alpha-gallium nitride, Tc substitutional on Ga, charge +2, spin 1, about C3v symmetry, nucleus: Ga with 4 N at 1.92 to 2.04 Å, 3.21 Å from the atom with the most spin, mean of 3 alike; DFT-HSE06 (remark: the isotropic part lacks core polarization); A_iso(⁶⁹Ga) 32.1 MHz; Ga-69 dipolar hyperfine constant A_dip (A∥ = A_iso + 2A_dip) 3.38 MHz